Computed values

compound	symmetry	functional	remark	birefringence (extraordinary less ordinary index)
hexagonal ordered Na₀.₅Li₀.₅O	P-6m2	GGA-PBEsol	doubtful: two programs disagree under PBEsol	0.242
cubic ZrRhBi	F-43m	r2SCAN meta-GGA	-	0.000
tetragonal KBaSeCl	P4/mmm	GGA-PBEsol	-	-0.210
cubic Ca₃HgF₈	Pm-3m	GGA-PBEsol	-	0.000
tetragonal Ca₂InO₃Cl	P4/nmm	r2SCAN+D3(BJ)	doubtful	0.018
cubic MgPo (magnesium polonide)	F-43m	GGA-PBEsol	-	0.000
cubic Be₄SeO₃	P-43m	DFT-LDA	-	0.000